Calculated properties

* HfInSeS (R3m): LDA (remark: doubtful: it includes the strain energy of another functional's geometry) ΔH_f -1.09 eV per atom
* trigonal Al2Ga2P3Sb (P3m1, trigonal): PET-OMAD-S (machine-learned potential) ΔH_f -0.35 eV per atom
* orthorhombic V2Al3Fe6Si (Cmmm, orthorhombic): PBEsol ΔH_f -0.52 eV per atom
* cubic Cr4NbTi (F-43m, cubic): RPA@r²SCAN ΔH_f -0.10 eV per atom
* ScInSe2O6F2 (Pm): r2SCAN ΔH_f -2.02 eV per atom
* Au2CdSiSe4 (I-42m): LDA ΔH_f -0.18 eV per atom
* hexagonal ordered Ge0.75Si0.25 (P-6m2, hexagonal): PET-MAD-S 1.6 (machine-learned potential) ΔH_f 0.01 eV per atom
* cubic Sc4P3Se (Pm-3m, cubic): HSE06 ΔH_f -1.77 eV per atom
* tetragonal HgCd4SeTe4 (I-4m2, tetragonal): SOGGA ΔH_f -0.32 eV per atom
* tetragonal Cu5AgTa2 (P4/mmm, tetragonal): BEEF-vdW ΔH_f 0.22 eV per atom
* trigonal SrSbAsO6 (P312, trigonal): PBEsol ΔH_f -1.89 eV per atom
* monoclinic AlGaIn2As3P (Cm, monoclinic): r2SCAN ΔH_f -0.46 eV per atom